Simulation summary

Pt₂CoO₆(10-11) slab (space group P-31m), slab thickness = 12.0 Å by r²SCAN → surface energy 1.22 J m⁻²
SnPtSe4 (space group C2/m), sheet, 3 layers by r²SCAN+rVV10 → reciprocal of the direction-averaged inverse hole effective mass 0.366 m_0
Co₅Ca₂Ge₄ (space group C2/m) by PET-OMat-S (machine-learned potential) → G_VRH 45.60 GPa, Hill-averaged Young's modulus 116.1 GPa, largest normal-mode wavenumber at the simulation cell's Brillouin-zone center 323.9 cm^-1, Poisson's ratio ν_H in the Hill approximation 0.273, longitudinal wave speed c_L in a polycrystal 4.895 km/s, polycrystalline shear wave velocity 2.734 km/s
CoFCl (space group P21/m), sheet, 2 layers by rVV10 → cleaving energy 0.26 J m⁻²
In2Ga3P2Sb3 (space group Cm), neutral Ga-on-In antisite (next to 2 P and 2 Sb), 30-atom cell, from the pure elements by OFR2 (remark: doubtful: it includes the strain energy of another functional's geometry) → energy of formation 0.08 eV
L12 Co₃Ta, Y incorporated on the Ta sublattice (YTa), substituted fraction x = 1/8 by r²SCAN → substitution energy 2.13 eV
HfTaAl4 (space group F-43m), Zr substituting for Hf, 1 in 4 by r²SCAN → reflectivity at 589 nm 53.71 %, refractive index at 589 nm 3.965, extinction coefficient k at 589 nm 3.100, refractive index at 193 nm 1.391, extinction coefficient k at 193 nm 2.597
cobalt(II) fluorosulfate (CoS₂O₆F₂) (space group P-3), two-dimensional (2D) nanosheet, layer number N = 1 by r²SCAN → net magnetization 0.27 μB/atom
CrNbHfN₃ (space group C2/m) by HISS (remark: not the ground state) → cell volume per atom 10.7 A^3/atom
CaC6 (space group R-3m), (10-10) surface, 6.2 Å film by v2-sregTM → work function 3.20 eV
hafnium trisulfide (HfS₃) (space group P2₁/m), Mo incorporated on the Hf sublattice (MoHf), substituted fraction x = 1/8 by r²SCAN+rVV10 → substitution energy 3.88 eV
YMgGe (space group I4/mmm) by GGA-PBEsol (remark: without LO-TO splitting) → top zone-centre optical mode 300 cm^-1
Al₈N₇P (space group Cm), neutral missing N atom (VN) (site 1 of 7), 32 atoms per supercell by HSE → calculated HOMO-LUMO energy gap ΔE_HL 0.000 eV
HfNi2B2 (space group I4/mmm), (100) surface, 8.5 Å film by HSEsol → work function 4.38 eV
TiZr₂S₃Se₃ (space group Cm), two-dimensional (2D) nanosheet, 2-layer-thick film by rVV10 → calculated min. direct gap 0.231 eV
Bi₂CuY(100) slab (space group P4/nmm), slab thickness = 6.7 Å by N12 (remark: doubtful: it includes the strain energy of another functional's geometry) → surface energy 0.79 J m⁻²